crystal  space group  theory  result
Al$_{3}$Si$_{2}$Tm$_{2}$  No. 12  DFT-r2SCAN  plasma frequency 4.44 eV; rms Fermi velocity 7.26 ×10⁵ m/s; resistivity times mean free path 19.2 ×10⁻¹⁶ Ω m²; lowest plasma frequency 4.02 eV; highest plasma frequency 4.78 eV; resistivity times mean free path along best axis 17.2 ×10⁻¹⁶ Ω m²
Ba$_{5}$Se$_{6}$Y  No. 12  r2SCAN+rVV10  plasma frequency 2.27 eV; rms Fermi velocity 5.32 ×10⁵ m/s; resistivity times mean free path 52.2 ×10⁻¹⁶ Ω m²; lowest plasma frequency 2.07 eV; highest plasma frequency 2.61 eV; resistivity times mean free path along best axis 40.9 ×10⁻¹⁶ Ω m²
Ni$_{2}$Sn$_{4}$Sr$_{3}$  No. 12  DFT-r2SCAN  plasma frequency 2.96 eV; rms Fermi velocity 3.94 ×10⁵ m/s; resistivity times mean free path 24.5 ×10⁻¹⁶ Ω m²; lowest plasma frequency 2.05 eV; highest plasma frequency 3.62 eV; resistivity times mean free path along best axis 16.3 ×10⁻¹⁶ Ω m²
SSe$_{5}$Y$_{6}$  No. 12  DFT-r2SCAN  plasma frequency 2.48 eV; rms Fermi velocity 4.36 ×10⁵ m/s; resistivity times mean free path 37.7 ×10⁻¹⁶ Ω m²; lowest plasma frequency 2.17 eV; highest plasma frequency 2.86 eV; resistivity times mean free path along best axis 29.6 ×10⁻¹⁶ Ω m²
S$_{2}$Se$_{4}$V$_{3}$  No. 187  r2SCAN+rVV10  plasma frequency 0.47 eV; rms Fermi velocity 1.56 ×10⁵ m/s; resistivity times mean free path 380 ×10⁻¹⁶ Ω m²; lowest plasma frequency 0.04 eV; highest plasma frequency 0.57 eV; resistivity times mean free path along best axis 255 ×10⁻¹⁶ Ω m²
Co$_{3}$Ni$_{6}$S$_{8}$  No. 44  DFT-r2SCAN  plasma frequency 2.26 eV; rms Fermi velocity 2.13 ×10⁵ m/s; resistivity times mean free path 22.9 ×10⁻¹⁶ Ω m²; lowest plasma frequency 2.15 eV; highest plasma frequency 2.33 eV; resistivity times mean free path along best axis 21.8 ×10⁻¹⁶ Ω m²
Ba$_{2}$O$_{6}$SbSn  No. 225  DFT-r2SCAN  plasma frequency 3.66 eV; rms Fermi velocity 9.46 ×10⁵ m/s; resistivity times mean free path 35.7 ×10⁻¹⁶ Ω m²
Ag$_{2}$YZn$_{2}$  No. 12  DFT-r2SCAN  plasma frequency 5.02 eV; rms Fermi velocity 7.39 ×10⁵ m/s; resistivity times mean free path 15.5 ×10⁻¹⁶ Ω m²; lowest plasma frequency 4.35 eV; highest plasma frequency 5.84 eV; resistivity times mean free path along best axis 12.1 ×10⁻¹⁶ Ω m²
V3WAl  P-1  DFT-r2SCAN  plasma frequency 2.14 eV; rms Fermi velocity 1.77 ×10⁵ m/s; resistivity times mean free path 20.6 ×10⁻¹⁶ Ω m²; lowest plasma frequency 1.87 eV; highest plasma frequency 2.31 eV; resistivity times mean free path along best axis 18.1 ×10⁻¹⁶ Ω m²
AgAu5In2  Pbam  DFT-r2SCAN  plasma frequency 7.34 eV; rms Fermi velocity 11.4 ×10⁵ m/s; resistivity times mean free path 10.7 ×10⁻¹⁶ Ω m²; lowest plasma frequency 7.28 eV; highest plasma frequency 7.43 eV; resistivity times mean free path along best axis 10.4 ×10⁻¹⁶ Ω m²
Nb$_{2}$STe$_{2}$  No. 11  DFT-r2SCAN  plasma frequency 1.90 eV; rms Fermi velocity 2.94 ×10⁵ m/s; resistivity times mean free path 42.2 ×10⁻¹⁶ Ω m²; lowest plasma frequency 1.21 eV; highest plasma frequency 2.73 eV; resistivity times mean free path along best axis 21.6 ×10⁻¹⁶ Ω m²
FeNi3  Pnma  DFT-r2SCAN  plasma frequency 5.75 eV; rms Fermi velocity 4.34 ×10⁵ m/s; resistivity times mean free path 9.50 ×10⁻¹⁶ Ω m²; lowest plasma frequency 5.36 eV; highest plasma frequency 6.06 eV; resistivity times mean free path along best axis 7.30 ×10⁻¹⁶ Ω m²